{"compound": "CdSiP2", "space_group": "I-42d", "system": "+2.4% [110] uniaxial strain", "method": "HSE06 hybrid DFT", "computed band gap [eV]": 1.9, "measured": "unstrained CdSiP2 (I-42d): band gap = 2.1 eV (single crystal)"}
{"compound": "BeMgSi2P4", "space_group": "I-4", "method": "DFT-LDA", "computed band gap [eV]": 1.2}